First-principles data

PBEsol gives ordered Ga₀.₆₂₅Al₀.₃₇₅N (Cm) (+2% uniaxial deformation along [001]) a longest center-to-vertex distance in the Ga coordination polyhedron of 1.973 Å and an average strain perpendicular to the loading direction of -0.546 %.

PBEsol predicts that ordered InGa₀.₅Al₀.₅O₃ (Cm) has a lattice parameter along the a axis of 12.27 Å, a lattice constant b of 3.200 Å, a lattice constant c of 5.952 Å, a mass per unit volume of 6.042 g/cm³, a mean nearest-neighbour (NN) spacing of 1.916 Å and a β (conventional cell) of 96.64 degrees.